First-principles data

Li3P (space group Fm-3m) / LAK / energy of formation: -0.7 eV/atom
CuAgRb2F6 (space group I4/mmm) / r²SCAN / calculated least direct gap: 0.48 eV